Mo2O3 in Ia-3, (110) surface by r²SCAN+U → surface energy γ 1.44 J/m^2